{"compound": "reaction Pt(CH3)2(cod)(g) + (CH3)3CNH2(g) → Pt(s) + CH3C(CH2)NH2(g) + 11/2 C2H4(g)", "system": "cod: 1,5-cyclooctadiene", "method": "optB88-vdW//rev-vdW-DF2", "remark": "this method missed its lab check, putting depositions too far uphill", "E_elec(products) − E_elec(reactants) [eV]": 3.48, "ΔG at 200 °C with each gas at 1 bar [eV]": -0.64, "ΔG at 300 °C with each gas at 1 bar [eV]": -1.41, "ΔG at 400 °C with each gas at 1 bar [eV]": -2.18}
{"compound": "reaction Hf(N(CH3)2)4(g) + SiH4(g) → HfSi(s) + 4 CH3NCH2(g) + 4 H2(g)", "method": "r2SCAN+rVV10//rev-vdW-DF2", "remark": "this method missed its lab check, putting depositions too far uphill", "E_elec(products) − E_elec(reactants) [eV]": 5.41, "ΔG at 200 °C with each gas at 1 bar [eV]": 0.90, "ΔG at 300 °C with each gas at 1 bar [eV]": 0.11, "ΔG at 400 °C with each gas at 1 bar [eV]": -0.69}
{"compound": "reaction Ru(chd)(CO)3(g) + Al(CH3)3(g) → RuAl(s) + C6H6(g) + 1/4 C2H4(g) + 3 CO(g) + 5/2 CH4(g)", "system": "chd: 1,3-cyclohexadiene", "method": "optB88-vdW//rev-vdW-DF2", "remark": "this method missed its lab check, putting depositions too far uphill", "E_elec(products) − E_elec(reactants) [eV]": -0.06, "ΔG at 200 °C with each gas at 1 bar [eV]": -3.07, "ΔG at 300 °C with each gas at 1 bar [eV]": -3.65, "ΔG at 400 °C with each gas at 1 bar [eV]": -4.22}
{"compound": "reaction Rh(hfac)(CO)2(g) + 7/8 O2(g) → Rh(s) + 5/4 CF4(g) + 23/4 CO(g) + HF(g)", "system": "hfac: hexafluoroacetylacetonate", "method": "rev-vdW-DF2", "remark": "this method missed its lab check, putting depositions too far uphill", "E_elec(products) − E_elec(reactants) [eV]": 0.63, "ΔG at 200 °C with each gas at 1 bar [eV]": -4.30, "ΔG at 300 °C with each gas at 1 bar [eV]": -5.23, "ΔG at 400 °C with each gas at 1 bar [eV]": -6.15}
{"compound": "reaction Ni(CH2CHCH2)Cp(g) + SiCl4(g) + 3 H2(g) → NiSi(s) + CpH(g) + CH3CHCH2(g) + 4 HCl(g)", "method": "r2SCAN+rVV10//rev-vdW-DF2", "remark": "this method missed its lab check, putting depositions too far uphill", "E_elec(products) − E_elec(reactants) [eV]": 1.20, "ΔG at 200 °C with each gas at 1 bar [eV]": 0.37, "ΔG at 300 °C with each gas at 1 bar [eV]": 0.17, "ΔG at 400 °C with each gas at 1 bar [eV]": -0.03}
{"compound": "reaction Zr(N(CH3)2)4(g) + Si2H6(g) → ZrSi2(s) + 4 CH3NCH2(g) + 5 H2(g)", "method": "optB88-vdW//rev-vdW-DF2", "remark": "this method missed its lab check, putting depositions too far uphill", "E_elec(products) − E_elec(reactants) [eV]": 4.41, "ΔG at 200 °C with each gas at 1 bar [eV]": -0.54, "ΔG at 300 °C with each gas at 1 bar [eV]": -1.41, "ΔG at 400 °C with each gas at 1 bar [eV]": -2.28}
{"compound": "reaction Ni(iPr-dad)2(g) + 15/2 AlI3(g) → NiAl(s) + 13/2 AlI(g) + 6 C2H2(g) + 4 HCN(g) + 16 HI(g)", "system": "iPr-dad: 1,4-diisopropyl-1,4-diazabutadiene", "method": "r2SCAN+rVV10//rev-vdW-DF2", "remark": "this method missed its lab check, putting depositions too far uphill", "E_elec(products) − E_elec(reactants) [eV]": 51.43, "ΔG at 200 °C with each gas at 1 bar [eV]": 30.96, "ΔG at 300 °C with each gas at 1 bar [eV]": 27.36, "ΔG at 400 °C with each gas at 1 bar [eV]": 23.74}
{"compound": "reaction Sc(MeCp)3(g) + 1/3 Si3H8(g) → ScSi(s) + 3 cyclo[C(CH2)CHCHCHCH](g) + 17/6 H2(g)", "method": "r2SCAN+rVV10//rev-vdW-DF2", "remark": "this method missed its lab check, putting depositions too far uphill", "E_elec(products) − E_elec(reactants) [eV]": 6.05, "ΔG at 200 °C with each gas at 1 bar [eV]": 2.62, "ΔG at 300 °C with each gas at 1 bar [eV]": 2.03, "ΔG at 400 °C with each gas at 1 bar [eV]": 1.43}
{"compound": "reaction WO2Cl2(g) + 3/2 HCHO(g) → W(s) + 3/2 CO2(g) + 2 HCl(g) + 1/2 H2O(g)", "method": "r2SCAN+rVV10//rev-vdW-DF2", "remark": "this method missed its lab check, putting depositions too far uphill", "E_elec(products) − E_elec(reactants) [eV]": 0.13, "ΔG at 200 °C with each gas at 1 bar [eV]": -0.68, "ΔG at 300 °C with each gas at 1 bar [eV]": -0.84, "ΔG at 400 °C with each gas at 1 bar [eV]": -1.00}
{"compound": "reaction 2 Ni(acac)2(g) + 7 Al(CH3)3(g) + 13/2 H2(g) → Ni2Al3(s) + 4 Al(acac)(CH3)2(g) + 13 CH4(g)", "system": "acac: acetylacetonate", "method": "rev-vdW-DF2", "remark": "this method missed its lab check, putting depositions too far uphill", "E_elec(products) − E_elec(reactants) [eV]": -20.79, "ΔG at 200 °C with each gas at 1 bar [eV]": -19.04, "ΔG at 300 °C with each gas at 1 bar [eV]": -18.92, "ΔG at 400 °C with each gas at 1 bar [eV]": -18.76}
{"compound": "5 Ti(N(CH3)2)4 + 6 Si2Cl6 → Ti5Si3 + 9 SiCl4 + 20 CH3NCH2 + 10 H2 (Ti5Si3 solid, all other species gaseous)", "method": "r2SCAN+rVV10//rev-vdW-DF2", "remark": "this method missed its lab check, putting depositions too far uphill", "E_elec(products) − E_elec(reactants) [eV]": 28.82, "ΔG at 200 °C with each gas at 1 bar [eV]": 6.94, "ΔG at 300 °C with each gas at 1 bar [eV]": 3.13, "ΔG at 400 °C with each gas at 1 bar [eV]": -0.69}
{"compound": "reaction Co(EtCp)2(g) + AlCl3(g) + 13/2 H2(g) → CoAl(s) + 7 C2H4(g) + 3 HCl(g)", "method": "rev-vdW-DF2", "remark": "this method missed its lab check, putting depositions too far uphill", "E_elec(products) − E_elec(reactants) [eV]": 3.74, "ΔG at 200 °C with each gas at 1 bar [eV]": 2.32, "ΔG at 300 °C with each gas at 1 bar [eV]": 1.92, "ΔG at 400 °C with each gas at 1 bar [eV]": 1.54}
{"compound": "reaction 2 W(s) + NH3(g) → W2N(s) + 3/2 H2(g)", "method": "RPBE//rev-vdW-DF2", "remark": "not checked against measurements", "E_elec(products) − E_elec(reactants) [eV]": 0.71, "ΔG at 200 °C with each gas at 1 bar [eV]": 0.27, "ΔG at 300 °C with each gas at 1 bar [eV]": 0.24, "ΔG at 400 °C with each gas at 1 bar [eV]": 0.21}
{"compound": "reaction Ni(EtCp)2(g) + 3 AlH3(N(CH3)3)(g) → NiAl3(s) + 2 EtCpH(g) + 3 N(CH3)3(g) + 7/2 H2(g)", "system": "EtCpH: 1-ethylcyclopentadiene", "method": "rev-vdW-DF2", "remark": "this method missed its lab check, putting depositions too far uphill", "E_elec(products) − E_elec(reactants) [eV]": -2.52, "ΔG at 200 °C with each gas at 1 bar [eV]": -5.17, "ΔG at 300 °C with each gas at 1 bar [eV]": -5.71, "ΔG at 400 °C with each gas at 1 bar [eV]": -6.26}
{"compound": "reaction MoBr4(g) + 4 SiH3Cl(g) → MoSi2(s) + SiBr4(g) + SiCl4(g) + 6 H2(g)", "method": "r2SCAN+rVV10//rev-vdW-DF2", "remark": "this method missed its lab check, putting depositions too far uphill", "E_elec(products) − E_elec(reactants) [eV]": -3.91, "ΔG at 200 °C with each gas at 1 bar [eV]": -5.00, "ΔG at 300 °C with each gas at 1 bar [eV]": -5.19, "ΔG at 400 °C with each gas at 1 bar [eV]": -5.39}
{"compound": "reaction 2 Ni(Me-amd)2(g) + 3 SiH2I2(g) → Ni2Si(s) + 2 SiI3N(C(CH3)(NCH3))(CH3)(g) + 2 HMe-amd(g) + 2 H2(g)", "system": "HMe-amd: N,N'-dimethylacetamidine, Me-amd: N,N'-dimethylacetamidinate", "method": "r2SCAN+rVV10//rev-vdW-DF2", "remark": "this method missed its lab check, putting depositions too far uphill", "E_elec(products) − E_elec(reactants) [eV]": -6.00, "ΔG at 200 °C with each gas at 1 bar [eV]": -6.04, "ΔG at 300 °C with each gas at 1 bar [eV]": -6.10, "ΔG at 400 °C with each gas at 1 bar [eV]": -6.16}
{"compound": "reaction Ti(C6H6)2(g) + 2 SiCl4(g) + 7 H2(g) → TiSi2(s) + C6H6(g) + 3 C2H4(g) + 8 HCl(g)", "method": "RPBE//rev-vdW-DF2", "remark": "this method missed its lab check, putting depositions too far uphill", "E_elec(products) − E_elec(reactants) [eV]": 3.76, "ΔG at 200 °C with each gas at 1 bar [eV]": 2.07, "ΔG at 300 °C with each gas at 1 bar [eV]": 1.62, "ΔG at 400 °C with each gas at 1 bar [eV]": 1.19}
{"compound": "reaction Ti(CH3)2Cp2(g) + 1/2 Si2Cl6(g) + 11/2 H2(g) → TiSi(s) + 6 C2H4(g) + 3 HCl(g)", "method": "RPBE//rev-vdW-DF2", "remark": "this method missed its lab check, putting depositions too far uphill", "E_elec(products) − E_elec(reactants) [eV]": 1.75, "ΔG at 200 °C with each gas at 1 bar [eV]": 0.01, "ΔG at 300 °C with each gas at 1 bar [eV]": -0.44, "ΔG at 400 °C with each gas at 1 bar [eV]": -0.87}
{"compound": "reaction 6 W(s) + chd(g) → 6 WC(s) + 4 H2(g)", "system": "chd: 1,3-cyclohexadiene", "method": "r2SCAN+rVV10//rev-vdW-DF2", "remark": "not checked against measurements", "E_elec(products) − E_elec(reactants) [eV]": -2.88, "ΔG at 200 °C with each gas at 1 bar [eV]": -5.15, "ΔG at 300 °C with each gas at 1 bar [eV]": -5.43, "ΔG at 400 °C with each gas at 1 bar [eV]": -5.71}
{"compound": "reaction 11 HfCpCl3(g) + 1/2 Si2Cl6(g) → Hf2Si(s) + 9 HfCl4(g) + 55/2 C2H2(g)", "method": "r2SCAN+rVV10//rev-vdW-DF2", "remark": "this method missed its lab check, putting depositions too far uphill", "E_elec(products) − E_elec(reactants) [eV]": 73.37, "ΔG at 200 °C with each gas at 1 bar [eV]": 50.80, "ΔG at 300 °C with each gas at 1 bar [eV]": 46.67, "ΔG at 400 °C with each gas at 1 bar [eV]": 42.52}
{"compound": "reaction Co(iPr-dad)2(g) + 2/3 Si3H8(g) → CoSi2(s) + 4 CH3CCH(g) + 4 HCN(g) + 26/3 H2(g)", "system": "iPr-dad: 1,4-diisopropyl-1,4-diazabutadiene", "method": "rev-vdW-DF2", "remark": "this method missed its lab check, putting depositions too far uphill", "E_elec(products) − E_elec(reactants) [eV]": 14.26, "ΔG at 200 °C with each gas at 1 bar [eV]": 1.77, "ΔG at 300 °C with each gas at 1 bar [eV]": -0.39, "ΔG at 400 °C with each gas at 1 bar [eV]": -2.57}
{"compound": "the reaction Mo((CH3)3CN)2Cl2(g) + 3/2 CH3OH(g) → Mo(s) + 2 CH3C(CH3)NH(g) + 3/2 CO(g) + 2 CH4(g) + 2 HCl(g)", "method": "optB88-vdW//rev-vdW-DF2", "remark": "this method missed its lab check, putting depositions too far uphill", "E_elec(products) − E_elec(reactants) [eV]": 3.41, "ΔG at 200 °C with each gas at 1 bar [eV]": -0.64, "ΔG at 300 °C with each gas at 1 bar [eV]": -1.37, "ΔG at 400 °C with each gas at 1 bar [eV]": -2.10}
{"compound": "reaction NiCp2(g) + 25 O3(g) → Ni(s) + 10 CO2(g) + 25 O2(g) + 5 H2O(g)", "method": "rev-vdW-DF2", "remark": "this method missed its lab check, putting depositions too far uphill", "E_elec(products) − E_elec(reactants) [eV]": -86.53, "ΔG at 200 °C with each gas at 1 bar [eV]": -95.58, "ΔG at 300 °C with each gas at 1 bar [eV]": -97.58, "ΔG at 400 °C with each gas at 1 bar [eV]": -99.52}
{"compound": "reaction 2 Mo(C6H6)2(g) + (CH3)3CNH2(g) → Mo2N(s) + 5/2 C6H6(g) + CH3C(CH2)CH3(g) + 3 CH2CCH2(g)", "method": "optB88-vdW//rev-vdW-DF2", "remark": "this method missed its lab check, putting depositions too far uphill", "E_elec(products) − E_elec(reactants) [eV]": 1.68, "ΔG at 200 °C with each gas at 1 bar [eV]": -1.87, "ΔG at 300 °C with each gas at 1 bar [eV]": -2.53, "ΔG at 400 °C with each gas at 1 bar [eV]": -3.19}